Computed values

r2SCAN run on SiC (F-43m, no. 216), under uniaxial tension along [221], all other stress components relaxed finished: Si-C bond length (most elongated bond of this type) under a tensile strain of 0% = 1.886 angstrom, Si-C bond length (most elongated bond of this type) under a tensile strain of 1% = 1.898 angstrom, Si-C bond length (most elongated bond of this type) under a tensile strain of 2.5% = 1.918 angstrom, Si-C bond length (most elongated bond of this type) under a tensile strain of 5% = 1.954 angstrom, Si-C bond length (most elongated bond of this type) under a tensile strain of 7.5% = 1.994 angstrom, Si-C bond length (most elongated bond of this type) under a tensile strain of 10% = 2.038 angstrom